First-principles data

* CsLa4Sb2 (P4/mmm, tetragonal): PBE mass density 5.40 g/cm3, formation energy ΔEcp relative to the most competing phases 150 meV atom⁻¹, E_coh 3.92 eV/atom, DOS at the Fermi level 1.26 per eV per atom
* Tl(BF4)F2 (P2_1, monoclinic): r2SCAN+rVV10 V/N 12.3 Å^3/atom
* vanadyl arsenate (VO(AsO4)) (P4/n, tetragonal), neutral oxygen monovacancy: r2SCAN change in net spin moment caused by a single vacancy 0.00 Bohr magnetons
* dipotassium molybdate (K2MoO4) (C2/m, monoclinic): r2SCAN high-frequency dielectric constant ε∞ (r2SCAN) 2.60
* CuPO4 (C2/c, monoclinic), (111) facet: r2SCAN+rVV10 surface energy σ 0.86 J m-2
* hexagonal boron nitride: r2SCAN+rVV10 net magnetization 0.00 Bohr magnetons per atom
* MoIrPd (P-3m1, trigonal), (0001) facet: PET-MAD, on a structure that it relaxed and DFT didn't ΔE_ads of H* (MLFF energy, MLFF-optimised geometry) -0.17 eV, CO adsorption energy from relaxation with a machine-learned potential -1.17 eV, adsorption energy difference E_ads(H) − E_ads(CO) from MLIP relaxations 1.00 eV
* Ti3Pt2Pb2 (I4/mmm), no spin: r2SCAN+rVV10 formation enthalpy -0.45 eV/atom